Compound & System & Functional & net Hirshfeld charge on the Co atom [e] & Hirshfeld charge on the trichlorosilyl ligand [e] & Stockholder (Hirshfeld) charge on each carbon monoxide ligand [e] & Hirshfeld spin population on the Co atom & Hirshfeld spin population on the trichlorosilyl ligand & Hirshfeld-integrated spin density on each CO fragment \\
\hline
gaseous Co(SiCl3)(CO)2⁻ & doublet, anion of: dicarbonyl(trichlorosilyl)cobalt & ωB97X-D3(BJ) & -0.09 & -0.59 & -0.16 & 1.20 & -0.01 & -0.10 \\